Task: estimate the r2SCAN+rVV10 shifted to the HSE06 gap result for SeS [P212121, no. 19].
Answer: calculated absorption onset energy minus bandgap 0.21 eV, E_onset (direct absorption, α = 10/μm) 2.84 eV, α at 589 nm (direct transitions only) 0.00 per μm and ideal solar conversion efficiency of a 0.5 micron thick PV cell without phonon-assisted absorption 14.6 %

Q: What does r2SCAN shifted to the HSE06 gap give for Ba3FeN3 [P63/m, no. 176]?
A: The calculated absorption onset energy minus bandgap is 0.18 eV, the E_onset (direct absorption, α = 10/μm) is 0.85 eV, the α at 589 nm (direct transitions only) is 13 per μm and the ideal solar conversion efficiency of a 0.5 micron thick PV cell without phonon-assisted absorption is 4.2 %.

Q: What does r2SCAN+rVV10 shifted to the HSE06 gap give for C44H30N4 [P-1, no. 2]?
A: The calculated absorption onset energy minus bandgap is 0.03 eV, the E_onset (direct absorption, α = 10/μm) is 2.01 eV and the ideal solar conversion efficiency of a 0.5 micron thick PV cell without phonon-assisted absorption is 19.8 %.

Task: estimate the r2SCAN shifted to the HSE06 gap result for Ca5CrN5 [C2/m].
Answer: calculated absorption onset energy minus bandgap 0.19 eV, E_onset (direct absorption, α = 10/μm) 0.83 eV, α at 589 nm (direct transitions only) 16 per μm and ideal solar conversion efficiency of a 0.5 micron thick PV cell without phonon-assisted absorption 16.3 %

Q: What does r2SCAN+rVV10 shifted to the HSE06 gap give for Ba2MgTe3 [Pnma]?
A: The calculated absorption onset energy minus bandgap is 0.47 eV, the E_onset (direct absorption, α = 10/μm) is 3.37 eV, the α at 589 nm (direct transitions only) is 0.00 per μm and the ideal solar conversion efficiency of a 0.5 micron thick PV cell without phonon-assisted absorption is 7.7 %.

Q: What does r2SCAN+rVV10 shifted to the HSE06 gap give for TlUH2Br8 [P-1, no. 2]?
A: The calculated absorption onset energy minus bandgap is 0.51 eV, the E_onset (direct absorption, α = 10/μm) is 3.53 eV, the α at 589 nm (direct transitions only) is 0.00 per μm and the ideal solar conversion efficiency of a 0.5 micron thick PV cell without phonon-assisted absorption is 2.7 %.

Q: What does r2SCAN shifted to the HSE06 gap give for Dy6CrSi2S14 [P1, no. 1] (remark: 4f levels left out)?
A: The calculated absorption onset energy minus bandgap is 0.15 eV, the E_onset (direct absorption, α = 10/μm) is 4.31 eV, the α at 589 nm (direct transitions only) is 1.8 per μm and the ideal solar conversion efficiency of a 0.5 micron thick PV cell without phonon-assisted absorption is 21.6 %.

Q: What does r2SCAN shifted to the HSE06 gap give for Ca3Hf3WN8 [R-3m, no. 166]?
A: The calculated absorption onset energy minus bandgap is 0.68 eV, the E_onset (direct absorption, α = 10/μm) is 2.63 eV, the α at 589 nm (direct transitions only) is 1.2 per μm and the ideal solar conversion efficiency of a 0.5 micron thick PV cell without phonon-assisted absorption is 14.8 %.